HISS run on O vacancy with added N near the amorphous HfO2/amorphous InGaZn4O7 interface, distance from interface 1 into the amorphous HfO2: 0.2 Å (remark: one site in one model; includes a wider rearrangement of the stack; not checked against measurements) finished: nitrogen binding energy (positive when bound, relative to the free atom) for a charge-conserving reaction at q = +1 = 3.69 eV